formula; symmetry; system; method; isotropic ¹⁴N hyperfine coupling a [MHz]; axial ¹⁴N hyperfine coupling b (A∥ = a + 2b) [MHz]; quadrupole coupling eQVzz/h of ¹⁴N [MHz]; field-gradient asymmetry η; net spin on the atom (in its Voronoi cell) [electrons]
wurtzite AlN; P6₃mc, no. 186; C-Sc pair (C_{N}–Sc_{Al}), charge 0, spin 1/2, about C3v symmetry, nucleus: N with 4 Al at 1.88 to 1.90 Å, 3.16 Å from the atom with the most spin, mean of 6 alike; HSE; -0.42; 0.11; -0.27; 0.46; 0.000